[r2SCAN+rVV10] Tl₃Ca₂UTe₆ (space group C2/m, #12): formation energy from the elements = -1.0 eV per atom
[DFT (r2SCAN)] Na₄In₃AlS₈ (space group R-3m, #166): formation energy from the elements = -1.2 eV per atom
[DFT (r2SCAN)] Nb₆Ru₅Cu (space group Immm, #71): formation energy from the elements = -0.2 eV per atom
[r2SCAN+rVV10] SeBrCl₃ (space group Cc, #9): formation energy from the elements = -0.4 eV per atom
[r2SCAN+rVV10] TlCuPuSe2S (space group P21/m): formation energy from the elements = -1.0 eV per atom
[r2SCAN+U+rVV10] KNaFe₂Cl₆ (space group C2/c, #15): formation energy from the elements = -1.6 eV per atom
[DFT (r2SCAN)] Y₂RuPd (space group Fm-3m, #225): formation energy from the elements = -0.6 eV per atom
[DFT (r2SCAN)] Hf3Pd12Cu (space group P4/mmm): formation energy from the elements = -0.7 eV per atom
[DFT (r2SCAN)] MgPt₉In₂ (space group P4/mmm, #123): formation energy from the elements = -0.5 eV per atom
[DFT (r2SCAN)] Dy₂Hf₂Mo₇O₂₈ (space group C2/c, #15): formation energy from the elements = -2.6 eV per atom
[DFT (r2SCAN)] Ba₃LaAu₄ (space group P4/mmm, #123): formation energy from the elements = -0.8 eV per atom
[DFT (r2SCAN)] CaFeNiGe₂ (space group I-4m2, #119): formation energy from the elements = -0.4 eV per atom
[r2SCAN+rVV10] C₁₀H₁₈Al₂N₂O₁₂ (space group C2, #5): formation energy from the elements = -0.9 eV per atom
[DFT (r2SCAN)] CeBC (space group P2₁2₁2₁, #19): formation energy from the elements = -0.5 eV per atom
[DFT (r2SCAN)] BaCa₂LaPd (space group P4/mmm, #123): formation energy from the elements = -0.3 eV per atom
[DFT (r2SCAN)] SrMnN2 (space group P21/c): formation energy from the elements = -0.8 eV per atom
[r2SCAN+rVV10] TlUH2Br8 (space group P-1): formation energy from the elements = -1.0 eV per atom
[r2SCAN+rVV10] RbBiHgCl6 (space group P-31c): formation energy from the elements = -1.3 eV per atom
[DFT (r2SCAN)] BaMgGa₂Al₂ (space group P-3m1, #164): formation energy from the elements = -0.3 eV per atom
[DFT (r2SCAN)] Lu₃NiGa₅ (space group P-62m, #189): formation energy from the elements = -0.7 eV per atom
[DFT (r2SCAN)] ScIr₂Ga (space group Fm-3m, #225): formation energy from the elements = -0.9 eV per atom
[DFT (r2SCAN)] Tb₃Se₄ (space group I-43d, #220): formation energy from the elements = -2.1 eV per atom
[DFT (r2SCAN)] Mg3In12Bi (space group P4/mmm): formation energy from the elements = 0.0 eV per atom
[DFT (r2SCAN)] Ti₃TaSn₂ (space group Cmmm, #65): formation energy from the elements = -0.3 eV per atom